DFT results

model ruthenium native oxide, disordered RuO2 on Ru(0001), OH density 3.8 per nm², reaction C4H9S* → C4H9* + S* at a full inhibitor layer of butanethiol (bound by BuSH + OH* → C4H9S* + H2O; 3.8 per nm²), 1.57 nm² periodic slab model
functional: transition-state theory on rev-vdW-DF2//r²SCAN+rVV10
remark: r2SCAN+rVV10 missed its lab check on layers' densities and losses; a structure isn't fully relaxed; its electronic state is in doubt; one patch of a glass that a learned potential made; the loss may only thin the layer; the product can fall back, so it assumes a further step that takes 1 s; the products may lie far above their lowest places; with estimated vibrations
lg(r_net / s⁻¹) per site, competing pathways excluded, T = 150 °C: -13.6
lg(r_net / s⁻¹) per site, competing pathways excluded, T = 250 °C: -11.1
lg(r_net / s⁻¹) per site, competing pathways excluded, T = 350 °C: -9.3
lg(r_net / s⁻¹) per site, competing pathways excluded, T = 450 °C: -8.1

amorphous Al2O3 surface with an OH density of 7.2 nm⁻², reaction ZnEt2 → ZnEt* + Et* (ZnEt2 = diethylzinc), lateral cell area 1.11 nm², under 10 Pa of gas
functional: transition-state theory on r²SCAN+rVV10
remark: this method missed its lab check on sticking probabilities; an approximate top, which may be no true saddle; one patch of a glass that a learned potential made; other bonds change too; the product can fall back, so it assumes a further step that takes 1 s; the slab has a lower form; with estimated vibrations
lg(r_net / s⁻¹) per site, competing pathways excluded, T = 150 °C: -11.5
lg(r_net / s⁻¹) per site, competing pathways excluded, T = 250 °C: -12.0
lg(r_net / s⁻¹) per site, competing pathways excluded, T = 350 °C: -12.3
lg(r_net / s⁻¹) per site, competing pathways excluded, T = 450 °C: -12.5

amorphous HfO2 with 6.7 OH per nm², reaction O-H* + Hf(NMe2)4 → O-Hf(NMe2)3* + HNMe2 (Hf(NMe2)4 = tetrakis(dimethylamido)hafnium) at a full inhibitor layer of phenylphosphonic acid (bound by PhPO3H2 + OH* → PC6H5O3* + H* + H2O; 3.3 per nm²), 1.19 nm² cell, gas at 10 Pa
functional: transition-state theory on ωB97M-V//r²SCAN+rVV10
remark: not checked against measurements; a lower path may exist; a surface atom is drawn up, over an unknown barrier; one patch of a glass that a learned potential made; with estimated vibrations
lg(r_net / s⁻¹) per site, competing pathways excluded, T = 150 °C: -23.4
lg(r_net / s⁻¹) per site, competing pathways excluded, T = 250 °C: -20.0
lg(r_net / s⁻¹) per site, competing pathways excluded, T = 350 °C: -17.6

bare Ru(0001), reaction [C5H14NSi]* + Ru(acac)3 → acac* + [C5H14NSi]Ru(acac)2* (Ru(acac)3 = tris(acetylacetonato)ruthenium) at a full inhibitor layer of (dimethylamino)trimethylsilane (bound by SiMe3(NMe2) → SiC5H14N* + ½ H2; 1.9 per nm²), 1.57 nm² cell, gas at 10 Pa
functional: transition-state theory on r²SCAN+rVV10
remark: not checked against measurements; from a constrained structure, not a true saddle; the final products' energy is unknown; with estimated vibrations
lg(r_net / s⁻¹) per site, competing pathways excluded, T = 150 °C: -39.2
lg(r_net / s⁻¹) per site, competing pathways excluded, T = 250 °C: -33.1
lg(r_net / s⁻¹) per site, competing pathways excluded, T = 350 °C: -28.9